First-principles data

Task: estimate the rVV10 result for monoclinic Ti2TeSe6 (space group C2/m, No. 12).
Answer: V/N 25.4 Å³/atom

Task: estimate the PBEsol result for a (1 0 0)-oriented surface of orthorhombic BaCoSi2 (space group Pmmn, No. 59) (3.9 Å slab).
Answer: E_surf 1.22 J/m²

Task: estimate the PET-OMAD-S (machine-learned potential) result for hexagonal SrCaCu4Al6 (space group P6/mmm, No. 191).
Answer: formation energy -0.30 eV/atom

Q: What does HISS give for a (110) film of Cu8Sb (about 11 Å thick, with Mn for the outermost Cu)?
A: The density of states N(E) averaged over approximately E_F ± 0.2 eV is 0.297 states/eV per atom, the spin polarization P close to the Fermi level is -26.25 % and the largest local magnetic moment (spin contribution) is 4.352 Bohr magnetons.

Q: What does r²SCAN+rVV10 give for a nanosheet of monoclinic AgCrP2S6 (space group P2/c, No. 13) (2 layers thick) (remark: not the ground state)?
A: The magnetic moment is 0.30 μB/atom.

Task: estimate the PET-OMat-S (machine-learned potential) result for rhombohedral Ti2Ir3Sn2 (space group R3m, No. 160) (remark: doubtful: the cell is unstable against strain in DFT).
Answer: C44 54.72 GPa, isotropic Poisson ratio (VRH) 0.348, longitudinal sound velocity v_l (polycrystalline) 4.519 km/s, shear sound speed (polycrystalline) 2.183 km/s and θ_D from elastic constants 280.6 K

Q: What does HSE06 give for an O atom occupying a S lattice site in vysotskite (PdS) (space group P4_2/m, No. 84) (sublattice concentration 1/16)?
A: The theoretical widest gap in the density of states around E_F is 0.890 eV and the theoretical E_LUMO − E_HOMO is 0.890 eV.
As measured, PdS (P42/m) has a band gap of 1.6 eV (approximate, n-type).

Q: What does HSEsol give for orthorhombic Ba2CdSb2 (space group Cmc2_1, No. 36)?
A: The theoretical band gap is 0.97 eV.

Q: What does r²SCAN give for FrLi3S2 (space group P-3m1)?
A: The E_onset (α = 10 μm⁻¹) is 3.843 eV, the spectral reflectance at 589 nm is 8.919 %, the n(589 nm) is 1.852, the extinction coefficient k at 589 nm is 0.000, the n(193 nm) is 1.540 and the extinction coefficient k at 193 nm is 0.389.

Task: estimate the HSE06 result for a (10-11)-oriented surface of rhombohedral W7Cr6 (space group R-3m, No. 166) (8.2 Å slab).
Answer: density of states N(E) averaged over approximately E_F ± 0.2 eV 0.614 states/eV per atom

Q: What does PBEsol give for the (100) surface of Co2Cu5 (space group Immm) (4.9 Å film)?
A: The electron work function is 4.53 eV.

Task: estimate the HISS result for a (11-20)-oriented surface of trigonal CsYMnBr6 (space group P312, No. 149) (7.0 Å slab).
Answer: theoretical band gap 5.49 eV

Q: What does HSE12 give for a (11-20)-oriented surface of trigonal MgZnS2 (space group P3m1, No. 156) (7.8 Å slab)?
A: The theoretical band gap is 4.44 eV.

Q: What does PBEsol give for orthorhombic Ru4CoNi3 (space group Imm2, No. 44)?
A: The density of states N(E) averaged over approximately E_F ± 0.4 eV is 1.325 states/eV per atom, the spin polarization P close to the Fermi level is 0.42 % and the largest local magnetic moment (spin contribution) is 0.988 Bohr magnetons.

Q: What does SG4 give for the neutral Al vacancy (site 5 of 6) in trigonal Ga2Al6N7P (space group P3m1, No. 156) (48 atoms per supercell)?
A: The density of states N(E) averaged over approximately E_F ± 0.4 eV is 0.071 states/eV per atom.

Q: What does PBEsol give for a (11-20)-oriented surface of trigonal TiCo2P2 (space group P-3m1, No. 164) (3.6 Å slab)?
A: The magnetic moment is 0.34 μB/atom.

Task: estimate the PBEsol result for the (11-20) surface of InSn (space group P-6m2) (14.6 Å film).
Answer: density of states N(E) averaged over approximately E_F ± 0.2 eV 0.538 states/eV per atom

Q: What does r²SCAN give for a neutral Sr interstitial in Ba3Sr2Ca (space group Cmmm) (24-atom cell, from the pure elements)?
A: The E_f is 1.08 eV.

Q: What does N12 give for monoclinic Ba2Sn3O8 (space group C2/m, No. 12)?
A: The directional harmonic mean hole mass ⟨1/m_h*⟩⁻¹ is 2.325 mₑ.

Q: What does PBEsol give for a neutral Cu antisite on the In site (next to 12 Cu and 4 In) in triclinic HfCu8In3 (space group P1, No. 1) (36 atoms per supercell)?
A: The density of states N(E) averaged over approximately E_F ± 0.4 eV is 0.254 states/eV per atom.

Task: estimate the PET-OMAD-S (machine-learned potential) result for tetragonal Ca6AuAg (space group I4/mmm, No. 139).
Answer: lowest optical phonon frequency at Γ (imaginary shown as negative) 46.62 cm^-1

Task: estimate the r²SCAN result for a neutral In vacancy in In2Se5 (space group I4/m) (28-atom cell).
Answer: total spin moment m_s of the cell 3.002 Bohr magnetons and largest local magnetic moment (spin contribution) 0.197 Bohr magnetons

Q: What does PBEsol+SOC give for a (001)-cut slab of Y2Sb (thickness ≈ 8 Å, Lu substituted for the outermost Y)?
A: The density of states N(E) averaged over approximately E_F ± 0.2 eV is 0.815 states/eV per atom.

Q: What does MEAM (force field) give for tetragonal Ag4Cu (space group I4/m, No. 87)?
A: The V/N is 15.8 Å³/atom.

Q: What does PBEsol give for a Sn atom occupying a Mg lattice site in tetragonal Mg2GdAg (space group I4/mmm, No. 139) (sublattice concentration 1/16) (remark: doubtful)?
A: The density of states N(E) averaged over approximately E_F ± 0.4 eV is 1.153 states/eV per atom.

Task: estimate the PBEsol result for a Ru atom occupying a Ti lattice site in cubic TiAl3 (dopant: Ru, 11.1%).
Answer: density of states N(E) averaged over approximately E_F ± 0.4 eV 0.544 states/eV per atom

Task: estimate the r²SCAN result for a neutral O interstitial in Zr8C4O (space group P-4m2) (26-atom cell).
Answer: maximum atomic displacement in the host lattice 0.051 Å

Task: estimate the rMS-RPBEl result for tetragonal Sr4Mg5La (space group P4/mmm, No. 123) (remark: doubtful: it includes the strain energy of another functional's geometry).
Answer: formation energy -0.04 eV/atom

Task: estimate the mBEEF result for a (0 1 0)-oriented surface of orthorhombic CoPS (space group Pmn2_1, No. 31) (13.1 Å slab).
Answer: electron work function 5.36 eV

Task: estimate the r²SCAN result for trigonal BaSbAs (space group P3m1, No. 156).
Answer: density of states N(E) averaged over approximately E_F ± 0.4 eV 0.278 states/eV per atom

Q: What does HISS give for a nanosheet of Ca2MnBr6?
A: The electron affinity is 2.56 eV.

Task: estimate the r²SCAN+rVV10 result for a (10-10)-oriented surface of rhombohedral AgCuF6 (space group R-3, No. 148) (6.1 Å slab) (remark: doubtful: it includes the strain energy of another functional's geometry).
Answer: E_surf 0.83 J/m²